Hf3ZrC2N2 [Pm, No. 6]; PET-MAD-S 1.6 (machine-learned potential); formation enthalpy: -1.60 eV/atom